hexagonal gallium mononitride, Ti_i, charge +2, spin 1, about C3v symmetry, nucleus: Ga with 4 N at 1.93 to 2.00 Å, 3.94 Å from the atom with the most spin, mean of 3 alike; r2SCAN on HSE06 geometries; ⁶⁹Ga nuclear quadrupole coupling eQV_zz/h: 15.1 MHz; Voronoi spin population of the atom: 0.001 electrons